DFT results

According to HSE06@PBE, monoclinic Al2Ga3P4As [Cm] (uniaxial strain ε = +1% along [001]) has a calculated band gap of 2.10 eV. According to DFT-PBEsol, orthorhombic Cr2SeTe [Pmn21] has a lattice constant a of 3.881 Å, a lattice constant b of 6.048 Å, a lattice constant c of 6.581 Å, a density of 6.676 g/cm³, a mean distance to the nearest neighbour of 2.631 Å and a shortest distance from Se to its first shell of neighbours of 2.591 Å.